Q: What does DFT (PBEsol) give for the band of the Hf-O stretch of O bonded to Hf and La (mixed with the motion of the slab's own bonds; one mode per cell) at the reacting site after the step La-O-H* + Hf(NMe2)4 → La-O-Hf(NMe2)3* + HNMe2 (earlier: LaCp3 binds at O-H and loses Cp as CpH, then H2O replaces the grafted group's Cp with OH, releasing CpH (twice)) on low-cristobalite SiO2(101) (single-silanol coverage: 4.9 nm⁻²) (1.6 nm² cell) (remark: not checked against measurements; another conformer than in r2SCAN+rVV10; other bonds also changed, which the equation doesn't show; the product may have lower forms; less sure, as it couples to atoms that were held; rough, from few k-points)?
A: The infrared intensity (per cell, summed over both in-plane directions) is 46 km/mol.

Task: estimate the DFT (PBEsol) result for the band of the Si-O stretch of OH bonded to Si (mixed with the bend of OH bonded to Si; motion of the slab's own bonds; the higher in wavenumber of 2 such; one mode per cell) at the reacting site after the step H2O(g) → OH* + H* (at the two atoms of one dimer (bare Si and bare Ge)) on H/Si(001)-(2×1) (fully covered apart from the reacting sites) (2.4 nm² cell) (remark: not checked against measurements; the product may have lower forms; rough, from few k-points).
Answer: infrared intensity (per cell, summed over both in-plane directions) 26 km/mol